We ran HSE06 on MgCd3Zn2S6 (Cm) and found that its lattice constant a is 21.00 Å, its lattice constant b is 4.018 Å, its lattice constant c is 6.568 Å, its density is 4.104 g/cm³, its mean distance to the nearest neighbour is 2.415 Å and its β of the conventional cell is 90.00 °.